Calculated properties

compound; system; theory; remark; quadrupole coupling C_Q of ⁷¹Ga [MHz]
a-InGaZnO₄ at a low density of 4.75 g/cm³; "Ga atom (bonded to 4 O; 2.85 Å from the defect) at interstitial H (charge -1; as a hydroxyl; nearest metals In at 2.7 Å, In at 2.8 Å, In at 2.8 Å, Ga at 2.8 Å and Ga at 2.9 Å)"; LAK on r2SCAN geometries; "such values missed their lab check; a learned potential made the glass; it may ionize in a larger cell; metals trap two of the electrons, and in HSE06 such forms are almost never as stable as charge +1; includes a lasting rearrangement of the glass"; -10.4